- amorphous multicomponent oxide with In, Ga and Zn cations in a mole ratio of 1:1:2, O atom (neighbours In at 2.12 Å (which has 4 O), In at 2.16 Å (5 O), In at 2.32 Å (5 O), In at 2.40 Å (6 O); 2.87 Å from the defect) at an O vacancy with one H 4.3 Å away (charge 0; as H on metal; the missing O was bonded to 2 In and 2 Zn; the metals nearest to the vacant site are Zn at 1.9 Å, In at 2.1 Å, Zn at 2.2 Å, Zn at 2.6 Å and Zn at 3.2 Å): r2SCAN meta-GGA (remark: a learned potential made the glass; it may ionize in a larger cell; this form is never the stable one in HSE06) s-channel spin population in the atom's projector augmented-wave sphere 0.005 electrons, atomic p spin population (PAW sphere) 0.040 electrons
- amorphous multicomponent oxide with In, Ga and Zn cations in a mole ratio of 2:3:1, O atom (neighbours Ga at 1.82 Å (which has 3 O), Zn at 2.00 Å (4 O), In at 2.11 Å (5 O); 2.86 Å from the defect) at an O vacancy holding one H (charge 0; as H on metal; the missing O was bonded to 1 In, 2 Ga and 1 Zn; nearest metals Ga at 1.9 Å, Zn at 2.1 Å, Ga at 2.5 Å, In at 2.7 Å and Ga at 3.3 Å): LAK on r2SCAN geometries (remark: a learned potential made the glass; it may ionize in a larger cell; this form is never the stable one in HSE06) s-channel spin population in the atom's projector augmented-wave sphere 0.006 electrons, atomic p spin population (PAW sphere) 0.038 electrons
- amorphous In-Zn oxide (In:Zn = 1:3), In atom (neighbours O at 2.09, 2.09, 2.11, 2.17 and 2.43 Å; nearest metal Zn at 2.83 Å; 4.85 Å from the defect) at an O vacancy holding one H (charge 0; as H on metal; the missing O was bonded to 4 Zn; nearest metals Zn at 1.9 Å, Zn at 2.1 Å, Zn at 2.1 Å, Zn at 2.7 Å and Zn at 3.3 Å): HSE06 on r2SCAN geometries (remark: a learned potential made the glass; the structure isn't a minimum in HSE06; it may ionize in a larger cell; this form is never the stable one in HSE06) s-channel spin population in the atom's projector augmented-wave sphere 0.004 electrons, atomic p spin population (PAW sphere) 0.001 electrons, d spin density integrated over the atom's PAW sphere 0.000 electrons
- amorphous multicomponent oxide with In, Ga and Zn cations in a mole ratio of 10:1:1, In atom (neighbours O at 2.09, 2.10, 2.18, 2.21, 2.26 and 2.51 Å; nearest metal Zn at 2.96 Å; 6.87 Å from the defect) at an O vacancy holding one H (charge 0; as H on metal; the missing O was bonded to 3 In and 1 Ga; nearest metals Ga at 1.8 Å, In at 2.3 Å, In at 2.5 Å, In at 2.8 Å and In at 3.5 Å): HSE06 on r2SCAN geometries (remark: a learned potential made the glass; it may ionize in a larger cell; this form is never the stable one in HSE06) s-channel spin population in the atom's projector augmented-wave sphere 0.006 electrons, atomic p spin population (PAW sphere) 0.004 electrons, d spin density integrated over the atom's PAW sphere 0.001 electrons
- amorphous In-Ga oxide (In:Ga = 1:2), O atom (neighbours Ga at 1.90 Å (which has 4 O), In at 2.21 Å (5 O), In at 2.21 Å (6 O), In at 2.44 Å (4 O); 3.49 Å from the defect) at an O vacancy holding one H (charge 0; as H on metal; the missing O was bonded to 1 In and 2 Ga; nearest metals Ga at 1.7 Å, In at 2.1 Å, Ga at 2.4 Å, In at 3.0 Å and Ga at 3.6 Å): r2SCAN meta-GGA (remark: a learned potential made the glass; it may ionize in a larger cell; this form is never the stable one in HSE06) s-channel spin population in the atom's projector augmented-wave sphere 0.013 electrons, atomic p spin population (PAW sphere) 0.071 electrons
- indium zinc oxide (amorphous, 5 In per 1 Zn), In atom (neighbours O at 2.08, 2.09, 2.13 and 2.17 Å; H at 2.24 Å; nearest metal Zn at 3.12 Å; 2.11 Å from the defect) at an O vacancy with one H 2.3 Å away (charge 0; as H on metal; the missing O was bonded to 3 In; the metals nearest to the vacant site are In at 1.9 Å, In at 2.1 Å, In at 2.2 Å, In at 2.9 Å and In at 3.3 Å): LAK on r2SCAN geometries (remark: a learned potential made the glass; it may ionize in a larger cell; this form is never the stable one in HSE06) s-channel spin population in the atom's projector augmented-wave sphere 0.038 electrons, atomic p spin population (PAW sphere) 0.040 electrons, d spin density integrated over the atom's PAW sphere 0.009 electrons
- low-density a-InGaZnO4 model with ρ = 5.53 g·cm⁻³, Ga atom (neighbours O at 1.83 and 1.86 Å; H at 1.73 Å; nearest metal Zn at 3.00 Å; 1.73 Å from the defect) with the most spin in its sphere at an O vacancy holding one H (charge 0; as H on metal; the missing O was bonded to 1 Ga and 2 Zn; nearest metals Zn at 1.6 Å, Zn at 1.8 Å, Ga at 2.2 Å, Zn at 3.3 Å and Ga at 3.3 Å): HSE06 on r2SCAN geometries (remark: a learned potential made the glass; this form is never the stable one in HSE06) s-channel spin population in the atom's projector augmented-wave sphere 0.170 electrons, atomic p spin population (PAW sphere) 0.130 electrons, d spin density integrated over the atom's PAW sphere 0.003 electrons
- gallium zinc oxide (amorphous, 1 Ga per 1 Zn), O atom (neighbours Ga at 1.84 Å (which has 4 O), Ga at 1.86 Å (5 O), Zn at 1.95 Å (3 O); 3.84 Å from the defect) at an O vacancy holding one H (charge 0; as H on metal; the missing O was bonded to 1 Ga and 2 Zn; nearest metals Ga at 1.7 Å, Zn at 2.0 Å, Zn at 2.1 Å, Ga at 2.9 Å and Zn at 3.3 Å): LAK on r2SCAN geometries (remark: a learned potential made the glass; it may ionize in a larger cell; this form is never the stable one in HSE06) s-channel spin population in the atom's projector augmented-wave sphere 0.004 electrons, atomic p spin population (PAW sphere) 0.033 electrons